DFT results

## RhAl (space group Pm-3m), dissolved Ti, rich limits set by the pure elements or spontaneous vacancies, ignoring other compounds
optB86b-vdW on r2SCAN geometries results
remark: the same calculation in r2SCAN missed its lab check; this route is in doubt
equilibrium activation energy for diffusion by the Rh vacancy mechanism, relative to its most stable site (Rh-rich limit): 8.75 eV
Al-rich equilibrium activation enthalpy of diffusion via V_Rh, with its most stable site as the zero of energy: 3.55 eV

## orthorhombic RhSi (space group Pnma), Cr impurity, chemical potentials bounded by the elemental phases or spontaneous vacancy formation, competing compounds not considered
RPBE on r2SCAN geometries results
remark: the same calculation in r2SCAN missed its lab check; this route is in doubt
equilibrium activation energy for diffusion by the Rh vacancy mechanism, relative to its most stable site (Rh-rich limit): 5.58 eV
Si-rich equilibrium activation enthalpy of diffusion via V_Rh, with its most stable site as the zero of energy: 3.66 eV